Computed values

the gas-phase reaction MnI(CO)5 → Mn(CO)5 + I was studied in r²SCAN-D4//PBE0-D3(BJ), where its DH_298 (bond dissociation enthalpy) equals 205.4 kJ/mol. Within CCSD(T)//PBE0-D3(BJ), the gas-phase reaction InCl2(NEtMe) → InCl2 + NEtMe (remark: not checked against measurements) is found to have a DH_298 (bond dissociation enthalpy) of 240.5 kJ/mol. Within r²SCAN-D4//PBE0-D3(BJ), the gas-phase reaction BiH2(SiMe3) → BiH2 + SiMe3 (remark: not checked against measurements) is found to have a DH_298 (bond dissociation enthalpy) of 212.2 kJ/mol. Within ωB97M(2)//PBE0-D3(BJ), the gas-phase reaction Ba(EtCp)2 → Ba(EtCp) + EtCp (remark: not checked against measurements) is found to have a DH_298 (bond dissociation enthalpy) of 372.0 kJ/mol. the gas-phase reaction GeF(OH)3 → GeF(OH)2 + OH was studied in ωB97M(2)//PBE0-D3(BJ) (remark: not checked against measurements), where its DH_298 (bond dissociation enthalpy) equals 440.4 kJ/mol. Within r²SCAN-D4//PBE0-D3(BJ), the gas-phase reaction TiCl2(OH)2 → TiCl2(OH) + OH (remark: not checked against measurements) is found to have a DH_298 (bond dissociation enthalpy) of 447.1 kJ/mol. the gas-phase reaction ZnMe(Me-amd) → Zn(Me-amd) + Me (Me-amd: N,N'-dimethylacetamidinato) was studied in ωB97M(2)//PBE0-D3(BJ) (remark: the same calculation in ωB97M-V missed its lab check), where its DH_298 (bond dissociation enthalpy) equals 312.4 kJ/mol. the gas-phase reaction GeHI3 → GeI3 + H was studied in CCSD(T)//PBE0-D3(BJ), where its DH_298 (bond dissociation enthalpy) equals 299.7 kJ/mol.